Computed values

formula  space group  system  method  remark  result
Si  Fd-3m, No. 227  La interstitial at the Lomer dislocation, Burgers vector 1/2⟨110⟩, line along ⟨110⟩, glide plane (001), core structure: 5/7 ring, one defect per 15.4 Å of line  r2SCAN  not checked against measurements; the crystal between the cell's cores is strongly sheared  core-site defect level (+1/0) above bulk Ev 0.42 eV; (+1/0) transition level above the bulk valence band maximum for the defect in bulk material 0.43 eV; (0/-1) transition level above the bulk valence band maximum for the defect in bulk material 0.70 eV
CSi  P63mc, No. 186  substitutional B on the C site at the Si core of the basal 30° Shockley partial dislocation, 4H polytype, Burgers vector 1/3⟨1-100⟩, line along ⟨11-20⟩, glide plane (0001), core structure: glide set, with its core atoms paired along the line, one defect per 12.3 Å of line  r2SCAN  not checked against measurements  core-site defect level (+1/-1) above bulk Ev 0.98 eV; (0/-1) transition level above the bulk valence band maximum for the defect in bulk material 0.35 eV